Crystal & System & Functional & Remark & Zero-point energy difference (gas − solid) [kJ/mol] \\
\hline
sublimation Hf2(acac)2(OiPr)6(s) → Hf2(acac)2(OiPr)6(g) & molecular crystal, SG P$\bar{1}$, 1 f.u./primitive cell, hypothetical structure modeled on the Zr analog & rev-vdW-DF2 & this method missed its lab check on differences between like compounds & -4.6 \\
solid Fe(C5H4F)2 (C5H4F has SMILES Fc1cc[cH-]c1) & molecular crystal, space group P21/c, 4 formula units per primitive cell & rev-vdW-DF2 & this method missed its lab check on differences between like compounds & -3.8 \\
solid V(acac)3 & molecular crystal, space group P21/c & rev-vdW-DF2 & this method missed its lab check on differences between like compounds & -6.1 \\
the sublimation Mg4(OiPr)4(Me)4(s) → Mg4(OiPr)4(Me)4(g) & molecular crystal, space group P2/c, 2 formula units per primitive cell & rev-vdW-DF2 & this method missed its lab check on differences between like compounds & -3.2 \\